Calculations on a 2D form of CrGeTe3 (R-3, No. 148) (2-layer stack) with HSE06 yield an ionisation energy of 5.22 eV.
Calculations on Al substituting for Sn in a sheet of SnGeS2 (25% Al) with HSE06@PBE (remark: doubtful) yield an ionisation energy of 4.68 eV.
With WC, we obtain for the (11-20) surface of LiYNCl (R3m) (7.0 Å film) an ionisation energy of 3.66 eV.
Calculations on a 2D form of Ga2SeTe with HSE06 (remark: doubtful) yield an ionisation energy of 5.59 eV.
Calculations on a (11-20)-oriented surface of AlAs3Ga2 (P3m1, No. 156) (10.2 Å thin film) with PBE yield an ionisation energy of 5.07 eV.
With HSE06@PBE, we obtain for a (10-10)-oriented surface of wurtzite cadmium selenide (7.4 Å thin film) an ionisation energy of 6.22 eV. In the lab, CdSe (P63mc) shows an ionisation energy of 6.65 eV.
With r2SCAN, we obtain for the (11-20) surface of AgAlTe2 (R-3m) (8.2 Å film) an ionisation energy of 5.79 eV.
With LDA, we obtain for a (010)-oriented surface of brookite (titanium dioxide) (9.3 Å thin film) an ionisation energy of 8.22 eV. In experiments on TiO2 (anatase, I41/amd), the ionisation energy is 7.3 eV (valence band maximum relative to vacuum).
Calculations on a (11-20)-oriented surface of CuPt-ordered AlInP2 (6.1 Å thin film) with PBEsol+D3(BJ) yield an ionisation energy of 5.37 eV.
With LDA, we obtain for a (11-20)-oriented surface of AsGaInSb (R3m, No. 160) (8.8 Å thin film) an ionisation energy of 4.84 eV.
Calculations on the (100) surface of SrCdSbF (P4/nmm) (6.6 Å film) with PBEsol yield an ionisation energy of 3.15 eV.
Calculations on the (11-20) surface of GeSi3 (R3m) (7.8 Å film, hydrogen-capped) with PBE yield an ionisation energy of 4.69 eV.
Calculations on a (110)-oriented surface of F4LiV (I41/a, No. 88) (3.4 Å thin film) with PBEsol yield an ionisation energy of 5.02 eV.
With WC, we obtain for the (001) surface of galena (PbS) (Fm-3m) (9.0 Å film) an ionisation energy of 4.47 eV. Measurements on PbS (Fm-3m) find an ionisation energy of 5 eV (photoemission threshold).
With PBEsol, we obtain for a (0001) slab of silica (~7 Å thick) an ionisation energy of 8.42 eV.
With HSE06, we obtain for a (11-20)-oriented surface of silver bismuth sulfide (R-3m, No. 166) (8.3 Å thin film) an ionisation energy of 5.65 eV.
Calculations on a (11-20)-oriented surface of HgTe2Zn (R3m, No. 160) (8.9 Å thin film) with HSEsol yield an ionisation energy of 5.60 eV.
Calculations on the (110) surface of MgO (Fm-3m) (11.9 Å film) with r2SCAN yield an ionisation energy of 4.83 eV. In the lab, MgO (Fm-3m) shows an ionisation energy of 6.7 eV (MIES).
Calculations on a sheet of Ge4H with PBE yield an ionisation energy of 4.34 eV.
Calculations on a (110)-oriented surface of chalcopyrite silver gallium sulfide (6.0 Å thin film) with PBE0@PBE yield an ionisation energy of 7.15 eV.
With LDA, we obtain for a 2D form of germanium telluride (Ibam, No. 72) (2-layer stack) an ionisation energy of 4.91 eV.
With HSE06+D3(BJ)-ATM, we obtain for a 2D form of β-indium monoselenide (3-layer stack) an ionisation energy of 5.96 eV.
With PBE0@PBE, we obtain for the (0001) surface of beta-Ge3N4 (P63/m) (4.6 Å film) an ionisation energy of 7.29 eV.
With PBE+D3, we obtain for a (010)-oriented surface of C3GeSi4 (Cm, No. 8) (8.1 Å thin film) an ionisation energy of 4.77 eV.
With HSE06@PBE, we obtain for a (100)-oriented surface of Al2As2GaP (Imm2, No. 44) (5.9 Å thin film) an ionisation energy of 5.73 eV.
With PBEsol, we obtain for a (11-20)-oriented surface of ilmenite-type magnesium metagermanate (9.9 Å thin film) an ionisation energy of 6.95 eV.
With rev-vdW-DF2, we obtain for the (010) surface of γ-Y2Si2O7 (P21/c) (10.8 Å film) an ionisation energy of 6.74 eV.
With optB88-vdW, we obtain for a 2D form of boron nitride (P-6m2, No. 187) (2-layer stack) (remark: doubtful) an ionisation energy of 6.06 eV.
Calculations on Si substituting for Sc in a sheet of ScTeCl (under +1% of biaxial strain in its plane, 8.33% Si) with PBE (remark: doubtful) yield an ionisation energy of 4.82 eV.
With PBE, we obtain for a sheet of MoSTe (remark: doubtful) an ionisation energy of 5.37 eV.
Calculations on a (11-20)-oriented surface of InN3ScY (P3m1, No. 156) (5.0 Å thin film) with PBE yield an ionisation energy of 3.58 eV.
With r2SCAN, we obtain for the (10-10) surface of CsCdBr3 (P63/mmc) (6.6 Å film) an ionisation energy of 6.05 eV.